{"compound": "InSb3S6", "space_group": "P2_1/m, no. 11", "method": "rVV10", "unit-cell edge length a [Å]": 11.63, "lattice parameter b [Å]": 3.882, "unit-cell parameter c [Å]": 12.11, "mass density [g/cm3]": 4.294, "average nearest-neighbor distance [Å]": 2.625, "conventional unit cell angle β [degrees]": 108.0}
{"compound": "Pt2Nb", "space_group": "Immm, no. 71", "system": "Sb on the Pt site (Sb_Pt), 1 out of 18", "method": "DFT (PBEsol)", "remark": "doubtful", "substitution energy E_sub [eV]": 1.29}